At the LDA level, the (100) surface of Al2Cu (C2/m) (13.4 Å film) shows a workfunction of 4.38 eV.
According to PBE, a (010) slab of orthorhombic GeSi2 (#44) (11.8 Å layer with hydrogen surface passivation) has a calculated band-gap energy of 0.98 eV.